Simulation summary

r2SCAN meta-GGA gives In$_{4}$AlAs$_{5}$ (I$\bar{4}$m2) (remark: without LO-TO splitting) a highest zone-center phonon of 347 cm-1. r2SCAN meta-GGA predicts that Ba$_{2}$CaCl$_{6}$ (P$\bar{6}$2m) (remark: without LO-TO splitting) has a highest zone-center phonon of 237 cm-1.